InSbSeTe₂, freestanding sheet | DFT (PBE) (remark: doubtful) | valence band maximum below the vacuum level 5.38 eV
Co₂NiSi₆ (Immm) | DFT-LDA | V/N 12.4 Å³ per atom
Ge₂Si (P3m1), +1.5% uniaxial strain along [11-20] | DFT (PBEsol) | a 3.964 Å | c-axis length 19.33 Å | ρ 4.337 g/cc | mean distance to the closest neighbouring atom 2.413 Å | shortest Si–neighbor distance in the first coordination shell 2.400 Å | longest center-to-vertex distance in the Si coordination polyhedron 2.432 Å
ordered FeCuIn₀.₅Al₀.₅ (P-6m2), at 2.5 GPa | PW91 | net magnetic moment μ 0.74 μ_B/atom